DFT results

crystal & system & theory & radial distance R of the 2 nearest O atoms from Cu [Å] & spring constant along the Cu–O axis for each of the 2 nearest O atoms [eV/Å²] & d(Cu–O) for the 3rd–6th nearest O atoms [Å] & radial force constant per pair for the 3rd to 6th shortest Cu–O distances [eV/Å²] \\
\hline
rutile SnO2 & copper-for-tin substitution (Cu_Sn), charge -1, 2 unpaired electrons & r2SCAN & 2.02 & 2.6 & 2.03 & 2.9 \\